HfTa2NbN4 (P-6m2, #187), +3.6% (0001) biaxial strain by PET-OMat-S (machine-learned potential) -> volume 11.5 Å³ per atom